Simulation summary

Task: estimate the GGA-PBEsol result for Ca₂Ga₃ [#71].
Answer: bulk modulus 48 GPa

Q: What does GGA-PBEsol give for NaLi₄NBr₂ [#166]?
A: The bulk modulus is 34 GPa.

Q: What does GGA-PBEsol give for SrCaNBr [R3m]?
A: The bulk modulus is 55 GPa.

Q: What does PET-MAD-S 1.6 (machine-learned potential) give for Zn₅CdTe₅Se [#8]?
A: The bulk modulus is 46 GPa.

Task: estimate the vdW-DF2 result for YTeBr [#129].
Answer: bulk modulus 50 GPa

Task: estimate the GGA-PBEsol result for TiVW₂N₂ [#44].
Answer: bulk modulus 293 GPa

Task: estimate the GGA-PBEsol result for In₃Ga₂Al₂Sb₇ [#160].
Answer: bulk modulus 47 GPa

Task: estimate the GGA-PBEsol result for Be₆ZnS₂Se₅ [#160].
Answer: bulk modulus 81 GPa

Task: estimate the MACE-MPA-0 (machine-learned potential) result for K2SnNbO6 [Fm-3m].
Answer: bulk modulus 122 GPa

Q: What does PET-OMAD-S (machine-learned potential) give for VTiSiGe3 [C2]?
A: The bulk modulus is 135 GPa.

Task: estimate the MACE-MPA-0 (machine-learned potential) result for Ta₅WLi₄ [#65] (remark: doubtful: it relaxed to a cell whose proportions differ from the given one's by over 8%).
Answer: bulk modulus 39 GPa

Task: estimate the optB88-vdW result for CuInSnS4 [I-4].
Answer: bulk modulus 35 GPa

Q: What does MACE-MPA-0 (machine-learned potential) give for RbScHgBr₆ [#149]?
A: The bulk modulus is 10 GPa.

Task: estimate the GGA-PBEsol result for PdNi₃Ge₂ [#99].
Answer: bulk modulus 185 GPa

Q: What does MACE-MPA-0 (machine-learned potential) give for CsNa2As [R3m]?
A: The bulk modulus is 12 GPa.

Task: estimate the r²SCAN result for Sr3As2 [P-3m1] (remark: doubtful: it relaxed to a cell whose proportions differ from the given one's by over 8%).
Answer: bulk modulus 27 GPa

Task: estimate the r²SCAN result for CsBC [#187].
Answer: bulk modulus 108 GPa

Task: estimate the HSE result for MoZn₂Al [#123].
Answer: bulk modulus 145 GPa

Q: What does GGA-PBEsol give for Sr₂CaNi₃Si₆ [#12]?
A: The bulk modulus is 88 GPa.

Q: What does optB88-vdW give for LiVSe3 [Cm]?
A: The bulk modulus is 25 GPa.

Task: estimate the SevenNet-0 (machine-learned potential) result for LaSc2AlN4 [Pmmm] (remark: doubtful: the cell is unstable against strain in DFT).
Answer: bulk modulus 198 GPa

Task: estimate the HSE result for Mg₃ZnCd [#44].
Answer: bulk modulus 44 GPa

Task: estimate the HSE result for TaZr₂ [#191].
Answer: bulk modulus 128 GPa

Q: What does GGA-PBEsol give for SrMo2O4 [I41/amd]?
A: The bulk modulus is 146 GPa.